Calculated properties

Task: estimate the r2SCAN+rVV10 result for a neutral calcium vacancy defect in Pb2CaTe3 (P-3m1) (24 atoms per supercell, pure elements as reference) (remark: doubtful: it includes the strain energy of another functional's geometry).
Answer: formation energy E_f 5.25 eV

Q: What does PET-OMat-S (machine-learned potential) give for a neutral yttrium vacancy defect in InZnY2 (Fm-3m) (32 atoms per supercell, pure elements as reference)?
A: The formation energy E_f is 1.82 eV.

Q: What does r²SCAN give for a neutral Sn vacancy (next to 4 Ge) in Sn4Ge3Si3 (Cm) (30-atom cell, from the pure elements)?
A: The formation energy E_f is 0.35 eV.

Task: estimate the MACE-MPA-0 (machine-learned potential) result for a neutral yttrium vacancy defect in AlZnCuY3Mg3 (P-6) (27 atoms per supercell, pure elements as reference) (remark: doubtful: it relaxed to a cell whose proportions differ from the given one's by over 8%).
Answer: formation energy E_f 2.71 eV

Task: estimate the PBEsol result for a neutral oxygen vacancy defect (site 2 of 3) in ScBaAsO5 (C2/c) (32 atoms per supercell, pure elements as reference).
Answer: formation energy E_f 2.84 eV

Q: What does PBEsol give for a neutral germanium vacancy defect (site 5 of 5) in SnGe3 (C2) (Sn-rich case, periodic cell with 36 atoms) (remark: doubtful: it relaxed to a cell whose proportions differ from the given one's by over 8%)?
A: The formation energy E_f is 1.78 eV.

Task: estimate the HSE06 result for a neutral Al vacancy (site 2 of 2) in VCu5Al2 (Pmmm) (32-atom cell, from the pure elements) (remark: doubtful: it includes the strain energy of another functional's geometry).
Answer: formation energy E_f 2.43 eV

Task: estimate the TM result for a neutral Sb interstitial in In4PSb3 (R3m) (32-atom cell, from the pure elements) (remark: doubtful: it includes the strain energy of another functional's geometry).
Answer: formation energy E_f 1.67 eV

Task: estimate the PBEsol result for a neutral aluminum vacancy defect (14-fold site) in Al3Ni2V (P4/mmm) (24 atoms per supercell, pure elements as reference).
Answer: formation energy E_f 2.84 eV

Q: What does r2SCAN+D3(BJ) give for neutral silver on the sodium site in Ag3NaS2 (Fd-3m) (24 atoms per supercell, pure elements as reference) (remark: doubtful: it includes the strain energy of another functional's geometry)?
A: The formation energy E_f is 2.37 eV.

Task: estimate the r²SCAN result for neutral hafnium on the zinc site (site 3 of 3) in Zn5CuHf6 (C2/m) (24 atoms per supercell, pure elements as reference).
Answer: formation energy E_f 1.60 eV

Q: What does TM give for a neutral lanthanum vacancy defect (16-fold site) in Al2Ru3La5 (I213) (40 atoms per supercell, pure elements as reference) (remark: doubtful: it includes the strain energy of another functional's geometry)?
A: The formation energy E_f is 3.49 eV.

Task: estimate the MS-PBEl result for a neutral nitrogen vacancy defect (site 1 of 8) in AlIn7N8 (P3m1) (48 atoms per supercell, pure elements as reference) (remark: doubtful: it includes the strain energy of another functional's geometry).
Answer: formation energy E_f 1.08 eV

Task: estimate the r2SCAN+rVV10 result for a neutral molybdenum vacancy defect (14-fold site) in Cr3Mo4 (P6/mmm) (Cr-rich case, periodic cell with 28 atoms).
Answer: formation energy E_f 3.13 eV

Task: estimate the HSE06 result for a neutral Al-on-As antisite in Al4P2AsSb (I-4) (40-atom cell, from the pure elements) (remark: doubtful: it includes the strain energy of another functional's geometry).
Answer: formation energy E_f 3.86 eV

Q: What does r2SCAN+rVV10 give for a neutral Co-on-Cu antisite (next to 10 Co and 2 Cu) in Co5NiCu2 (Pmm2) (32-atom cell, from the pure elements) (remark: doubtful: it includes the strain energy of another functional's geometry)?
A: The formation energy E_f is -0.39 eV.

Task: estimate the HSE06 result for a neutral Sb-on-Al antisite (next to 1 As and 3 Sb) in GaAl2AsSb2 (Cm) (36-atom cell, from the pure elements) (remark: doubtful: it includes the strain energy of another functional's geometry).
Answer: formation energy E_f 2.45 eV

Task: estimate the PBEsol result for the neutral molybdenum self-interstitial in MoFr2OCl5 (I4mm) (36 atoms per supercell, pure elements as reference).
Answer: formation energy E_f 3.23 eV

Q: What does optB88-vdW give for a neutral calcium vacancy defect in Ca2BaAs2O8 (R-3) (26 atoms per supercell, pure elements as reference) (remark: doubtful: it includes the strain energy of another functional's geometry)?
A: The formation energy E_f is 10.75 eV.

Q: What does PET-OMat-S (machine-learned potential) give for a neutral copper vacancy defect in Sn2Ni3CuSb (Cm) (35 atoms per supercell, pure elements as reference)?
A: The formation energy E_f is 0.50 eV.

Q: What does r2SCAN+D3(BJ) give for a neutral arsenic vacancy defect in AsOF (P21) (36 atoms per supercell, pure elements as reference) (remark: doubtful: it includes the strain energy of another functional's geometry)?
A: The formation energy E_f is 5.86 eV.

Q: What does r2SCAN+SOC give for a neutral scandium vacancy defect (next to 2 Ag and 6 Al) in Al3AgSc4 (Pmmm) (32 atoms per supercell, pure elements as reference) (remark: doubtful: it includes the strain energy of another functional's geometry)?
A: The formation energy E_f is 1.49 eV.

Task: estimate the PBEsol result for neutral ruthenium on the molybdenum site in Ru5Mo2W (Fmm2) (32 atoms per supercell, pure elements as reference).
Answer: formation energy E_f -0.14 eV

Task: estimate the r²SCAN result for a neutral H interstitial in La2Zn3MnGe4 (P-4m2) (30-atom cell, from the pure elements).
Answer: formation energy E_f 0.46 eV